Computed values

bare TiN(100) versus amorphous Al2O3 with 7.2 OH per nm², initial uptake of bis(tert-butylimido)bis(dimethylamido)molybdenum after the inhibitor butanal (100 Pa; a full layer wherever it stays), precursor at 10 Pa by transition-state theory on r²SCAN+rVV10 (no better than guessing on published processes) (remark: this method missed its lab check on sticking probabilities; first steps on ideal surfaces, not a film's selectivity; one patch of a glass that a learned potential made; the slab has a lower form; this approach missed its lab check on selectivity; uptake on Al2O3 is rough; uptake on TiN(100) is rough) => log10(rate on TiN(100) / rate on Al<sub>2</sub>O<sub>3</sub>) at 150 °C -57.0, log10(rate on TiN(100) / rate on Al<sub>2</sub>O<sub>3</sub>) at 250 °C -48.2, log10(rate on TiN(100) / rate on Al<sub>2</sub>O<sub>3</sub>) at 350 °C -41.7